{"formula": "trigonal In3Ga3As2Sb4", "sg": "P3m1, No. 156", "case": "neutral arsenic-on-gallium antisite (As(Ga)) (site 1 of 3), 36 atoms per supercell, pure elements as reference", "xc": "PET-OMat-S+D3(BJ) (machine-learned potential)", "formation energy [eV]": 1.29}
{"formula": "cubic CaMgAl4", "sg": "F-43m, No. 216", "case": "neutral aluminum monovacancy (V(Al)), 48 atoms per supercell, pure elements as reference", "xc": "PBEsol", "remark": "doubtful", "formation energy [eV]": 0.86}
{"formula": "monoclinic Ba2Zr6O13", "sg": "C2/m, No. 12", "case": "neutral barium monovacancy (V(Ba)), 42 atoms per supercell, pure elements as reference", "xc": "vdW-DF2", "remark": "doubtful: it includes the strain energy of another functional's geometry", "formation energy [eV]": 2.00}
{"formula": "orthorhombic Hf2Zn3In", "sg": "Fmmm, No. 69", "case": "neutral zinc monovacancy (V(Zn)) (next to 6 Hf, 3 In and 2 Zn), 36 atoms per supercell, pure elements as reference", "xc": "HSE06", "remark": "doubtful: it includes the strain energy of another functional's geometry", "formation energy [eV]": 2.03}
{"formula": "tetragonal Fr2AgAuCl6", "sg": "I4/mmm, No. 139", "case": "neutral silver self-interstitial (Ag(i)), 30 atoms per supercell, pure elements as reference", "xc": "BEEF-vdW", "remark": "doubtful: it includes the strain energy of another functional's geometry", "formation energy [eV]": 0.91}
{"formula": "RbMnAs", "sg": "P4/nmm", "case": "neutral As vacancy, 24-atom cell, from the pure elements", "xc": "HSE06", "remark": "doubtful: it includes the strain energy of another functional's geometry", "formation energy [eV]": 2.08}
{"formula": "tetragonal TaRhZn2", "sg": "P4mm, No. 99", "case": "neutral zinc-on-rhodium antisite (Zn(Rh)), 32 atoms per supercell, pure elements as reference", "xc": "r2SCAN+D3(BJ)", "formation energy [eV]": 1.39}
{"formula": "tetragonal Ba3Ta2O7", "sg": "I4/mmm, No. 139", "case": "neutral tantalum monovacancy (V(Ta)), 24 atoms per supercell, pure elements as reference", "xc": "TM", "remark": "doubtful: it includes the strain energy of another functional's geometry", "formation energy [eV]": 4.38}
{"formula": "KNa2P", "sg": "Pmmn", "case": "neutral F interstitial, 32-atom cell, from the pure elements", "xc": "r2SCAN", "formation energy [eV]": -4.43}
{"formula": "tetragonal FePtPdCu", "sg": "I-4m2, No. 119", "case": "neutral palladium-on-platinum antisite (Pd(Pt)), 32 atoms per supercell, pure elements as reference", "xc": "PBEsol", "formation energy [eV]": 0.25}
{"formula": "orthorhombic Nb6Mo5Mn", "sg": "Immm, No. 71", "case": "neutral hydrogen interstitial (H(i)), 24 atoms per supercell, pure elements as reference", "xc": "PBEsol", "formation energy [eV]": -0.25}
{"formula": "Hf3ZrO", "sg": "P1", "case": "neutral Zr vacancy (12-fold site), 30-atom cell, from the pure elements", "xc": "HSE06", "remark": "doubtful: it includes the strain energy of another functional's geometry", "formation energy [eV]": 3.21}